{"compound": "an N dangling bond (backed by two Si) near the interface of Si3N4 on the polar faces of Al0.25Ga0.75N", "system": "5.2 Å into the amorphous Si3N4 from interface 1, the metal face, (0001), of Al0.25Ga0.75N against Si3N4, total charge +1, reaction: N-H + H on an anion → bare N + H2", "method": "hybrid DFT (HSE06)", "remark": "one path at one site in one model; the bonds that change differ from those named; not checked against measurements", "FS energy vs. bare neutral DB, H2(g) and a hole at the Al0.25Ga0.75N VB edge [eV]": -1.63}